Calculated properties

We ran r2SCAN+rVV10 on a 4-atom Ni cluster on α-cristobalite SiO2(101) with 4.9 single silanols per nm² (lowest flat-lying form) (remark: the flat form isn't level) and found that its smallest Ni-Ni separation within the cluster is 2.17 angstrom, its shortest adsorbate–O(surface) distance is 2.03 angstrom, its Q_Bader of the cluster is 0.11 e, its ms of the cluster (Hirshfeld, net) is 4.0 Bohr magnetons and its adhesion energy from a single-point free-cluster reference at the supported geometry (positive if bound) is 2.09 eV.

We ran PBEsol + transition-state theory with r2SCAN vibrations on an extra Si atom adsorbed on the terminating Si/Ti layer of FeB-type TiSi(001) (ideal cut, lowest-energy termination) (remark: the same calculation in r2SCAN missed its lab check on pure metals' adatoms; this ideal face wouldn't be stable in equilibrium) and found that its log10 of the defect diffusion coefficient in cm²/s at 300 °C perpendicular to [010] is -16.5.

When a defect pair of nitrogen on the oxygen site and a copper interstitial (N_O–Cu_i) in monoclinic HfO2 (space group P21/c) (in its lowest form at each charge) is calculated with HSE (remark: not checked against measurements), the P_min (q = +2, EF at VBM), lowest principal value of the elastic dipole tensor Pij (P > 0 for expansion) is 3.4 eV, the intermediate principal value of the elastic dipole tensor (positive = expansive) for charge state +2, Fermi level at the VBM is 10.3 eV and the P1 in the +2 charge state for EF = Ev (elastic dipole principal values ordered P1 ≥ P2 ≥ P3, positive for dilatation of the crystal) is 15.6 eV.

We ran rev-vdW-DF2 on an ordered monolayer of the amine C6H7N (R-NH2 → RNH2*, R = phenyl) on bare W(110) (4.72 molecules per nm², 2 per cell) and found that its average number of bonds to the surface is 1 per molecule and its mean d(N_mol–W_surf) is 2.39 angstrom.

When a Ga atom (neighbours O at 1.81, 1.87, 1.89 and 1.90 Å; nearest metal Ga at 2.97 Å; 2.11 Å from the defect) at an O vacancy (charge +2; the missing O was bonded to 2 In and 1 Ga; nearest metals Ga at 2.1 Å, In at 2.4 Å, In at 2.8 Å, Ga at 3.5 Å and In at 3.8 Å) in a-InGaZnO4 model prepared by cooling at 270 K/ps is calculated with LAK on r2SCAN geometries (remark: such values missed their lab check; a learned potential made the glass; includes a lasting rearrangement of the glass), the ⁷¹Ga quadrupole coupling C_Q (eQV_zz/h) is 36.5 MHz and the electric field gradient asymmetry parameter is 0.38.

We ran r2SCAN+rVV10 on antipolar orthorhombic (Pbca) Hf0.5Zr0.5O2 with Ce on 6.25% of the cation sites (clamped to the polar phase's (111) plane at -2% biaxial strain, in its own lowest orientation, one quasi-random Hf15Zr15Ce2O64 cell) and found that its effective coordination number of oxygen is 3.4 and its mean bond length of oxygen atoms is 2.134 angstrom.

When an ordered monolayer of the phosphonic acid C6H6F9O3P (R-PO(OH)2 → RPO3H* + ½ H2, R = 1H,1H,2H,2H-perfluorohexyl) on pristine Mo(110) is calculated with BEEF-vdW on rev-vdW-DF2 geometries (remark: this kind of calculation missed its lab check), the molecular areal density of lowest energy per molecule (candidates 2.38, 2.86 and 3.58) is 3.58 molecules/nm².

When an isolated pair of neutral He and Te atoms (lowest electronic state found, head-on collision, by centre-of-mass energy) is calculated with scalar-relativistic CCSD(T) (remark: not checked against measurements), the classical turning point at 1 eV is 2.070 angstrom, the classical turning point at 3 eV is 1.495 angstrom, the classical turning point at 10 eV is 1.177 angstrom, the classical turning point at 30 eV is 0.938 angstrom, the classical turning point at 100 eV is 0.685 angstrom and the classical turning point at 300 eV is 0.4651 angstrom.

We ran optB88-vdW//rev-vdW-DF2 on the decomposition of adsorbed TaBr2 to adsorbed TaBr and adsorbed Br on the nitrogen-terminated (10-11) face of ε-TaN (remark: the same calculation in rev-vdW-DF2 missed its lab check) and found that its barrier height from the adsorbed reactant to the transition state is 0.01 eV.

We ran rev-vdW-DF2//r2SCAN+rVV10 on the removal of one surface atom as SiCl4(g) on Cl-passivated Si(111) slab, one Cl per top Si atom, with 3.5 Cl per square nanometre adsorbed on it (1.15 nm² cell) (remark: not checked against measurements; a rebuilt layer, which a real surface needn't reach; an upper bound) and found that its removal energy of the most easily removed site found, with surface species providing any ligands is 1.22 eV.

When the elementary step (CH3)3CNH2* → (CH3)3CNH* + H* on β-Mo2N(001) (Mo/N termination) is calculated with optB88-vdW//rev-vdW-DF2 (remark: not checked against measurements), the reaction energy relative to isolated adsorbed species, without coadsorbate interactions is -0.18 eV.

When a defect pair of silicon on the zinc site and tin on the zinc site (Si_Zn–Sn_Zn) in wurtzite ZnO (charge +2, atom: Si with 4 O at 1.62 to 1.67 Å, part of the defect) is calculated with r²SCAN, the QTAIM atomic charge of Si in the ground state is 3.18 e.